First-principles data

crystal & space group & system & expt. & theory & remark & result \\
\hline
TaZr2TiN4 & P4/mmm & on the lattice of HfZr2TiN4 & - & PW91 & - & density of states within about 0.2 eV of the Fermi level 0.400 states/eV per atom \\
diamond cubic Sn & - & ε$_{biax}$ = -1% in the (001) plane & - & PBEsol+D3(BJ) & - & density of states within about 0.2 eV of the Fermi level 0.062 states/eV per atom \\
B2 AuZn & - & under 10 GPa & - & DFT (PBE) & - & density of states within about 0.2 eV of the Fermi level 0.227 states/eV per atom; mean Fermi velocity 15.09 10⁵ m/s \\
W$_2$BSi & P$\bar{6}$m2 & - & - & WC & - & density of states within about 0.2 eV of the Fermi level 0.586 states/eV per atom; mean Fermi velocity 3.847 10⁵ m/s \\
NaAlSi & P4/nmm & under 4 GPa & - & WC & - & density of states within about 0.2 eV of the Fermi level 0.147 states/eV per atom \\
L12 Pt$_3$Cu & Pm$\bar{3}$m & - & - & DFT (PBEsol) & doubtful & density of states within about 0.2 eV of the Fermi level 0.801 states/eV per atom \\
L10 TiAl & - & ε$_{biax}$ = -1.5% in the (001) plane & - & DFT (PBE) & - & density of states within about 0.2 eV of the Fermi level 0.909 states/eV per atom; mean Fermi velocity 3.736 10⁵ m/s; Drude plasma energy (mean over directions) 4.955 eV; Drude plasma energy (in the basal plane) 5.152 eV; Drude plasma energy (along c) 4.535 eV; resistivity times mean free path, ρλ (mean over directions) 8.518 10⁻¹⁶ Ω m² \\
tetragonal Pt$_2$Si & - & +2.25% [100]/[001] shear strain & - & WC & - & density of states within about 0.2 eV of the Fermi level 0.249 states/eV per atom; mean Fermi velocity 10.48 10⁵ m/s \\
TiWGe4 & P4/mmm & - & - & DFT (PBEsol) & - & density of states within about 0.2 eV of the Fermi level 0.350 states/eV per atom; Drude plasma energy (mean over directions) 4.540 eV; Drude plasma energy (in the basal plane) 4.934 eV; Drude plasma energy (along c) 3.625 eV; resistivity times mean free path, ρλ (mean over directions) 14.74 10⁻¹⁶ Ω m²; resistivity times mean free path, ρλ (in the basal plane) 12.71 10⁻¹⁶ Ω m² \\
NiRhAl & P3m1 & - & - & DFT (PBEsol) & - & density of states within about 0.2 eV of the Fermi level 0.583 states/eV per atom; mean Fermi velocity 4.436 10⁵ m/s; shear modulus (Hill average) 90.60 GPa; Young's modulus (Hill average) 235.9 GPa; elastic constant C11 337.1 GPa; elastic constant C12 123.5 GPa \\
TiWGe2 & P4mm & - & - & DFT (PBEsol) & - & density of states within about 0.2 eV of the Fermi level 0.510 states/eV per atom; mean Fermi velocity 4.872 10⁵ m/s; shear modulus (Hill average) 93.86 GPa; Young's modulus (Hill average) 238.4 GPa; elastic constant C11 262.2 GPa; elastic constant C12 111.3 GPa \\
Li$_2$PtAl & F$\bar{4}$3m & - & - & optB88-vdW & - & density of states within about 0.2 eV of the Fermi level 0.342 states/eV per atom; mean Fermi velocity 8.624 10⁵ m/s \\
AuAg$_2$In & P3m1 & - & - & DFT (PBE) & - & density of states within about 0.2 eV of the Fermi level 0.234 states/eV per atom; mean Fermi velocity 10.86 10⁵ m/s \\
bcc Ta & - & - & shear modulus 69 GPa (annealed), Young's modulus 185 GPa (bcc), C11 261 GPa (bcc), C12 161 GPa (bcc, single crystal, 298 K) & DFT (PBEsol) & - & density of states within about 0.2 eV of the Fermi level 1.300 states/eV per atom; mean Fermi velocity 6.163 10⁵ m/s; shear modulus (Hill average) 71.26 GPa; Young's modulus (Hill average) 191.9 GPa; elastic constant C11 289.9 GPa; elastic constant C12 167.7 GPa \\
yuanjiangite (AuSn) & - & under biaxial strain of +3% in the (11$\bar{2}$0) plane, other dimensions fixed & - & DFT (r2SCAN) & - & density of states within about 0.2 eV of the Fermi level 0.326 states/eV per atom; mean Fermi velocity 11.61 10⁵ m/s; energy relative to the unstrained cell 22.16 meV/atom; mean in-plane stress, positive in tension 4.729 GPa \\
Pd & Fm-3m & - & plasma energy 5.67 eV (from infrared Drude fit, optical) & DFT (r2SCAN) & - & density of states within about 0.2 eV of the Fermi level 2.061 states/eV per atom; mean Fermi velocity 2.886 10⁵ m/s; Drude plasma energy (mean over directions) 7.285 eV; resistivity times mean free path, ρλ (mean over directions) 4.489 10⁻¹⁶ Ω m² \\